DFT results

SevenNet-0 (machine-learned potential) gives CrRu2MoN4 in P-3m1 a bulk elastic modulus of 161 GPa.
When Zr (P63/mmc) is measured, the bulk modulus is 89 GPa. PET-OMat-S (machine-learned potential) predicts that zirconium (Zr) in Fm-3m has a bulk elastic modulus of 83 GPa.
r²SCAN gives Sr2Mg2ZnGa3Si4 in Cm a bulk elastic modulus of 54 GPa.
PET-OMat-S (machine-learned potential) gives CaAl2Te4 in I422 a bulk elastic modulus of 25 GPa.
PBEsol gives Cs2Rb2KCuSb2 in R-3m a bulk elastic modulus of 15 GPa.
r²SCAN gives Cd3Al2O6 in R3m a bulk elastic modulus of 146 GPa.
PBEsol gives Ca2Ge4Se3S3 in P2/m a bulk elastic modulus of 64 GPa.
SevenNet-l3i5 (machine-learned potential) gives Sr2ScAuO6 in Fm-3m a bulk elastic modulus of 131 GPa.